Calculated properties

NbP (space group I41md, no. 109), unsupported (100) film with a thickness of 0.67 nm, made, 4 atomic layers, with 2.6 H atoms/nm² adsorbed in an ordered layer on the top face | PBEsol on rescaled r2SCAN geometries (remark: not checked against measurements) | adsorption energy per H atom relative to ½ H2 (negative = bound, no ZPE): -1.36 eV
amorphous In-Ga oxide (In:Ga = 3:1), O atom (bonded to 1 In and 2 Ga at 1.83 to 2.15 Å), defect-free, quenched sample 8 | HSE06 on r2SCAN geometries (remark: such values missed their lab check; a learned potential made the glass) | C_Q(¹⁷O): 5.10 MHz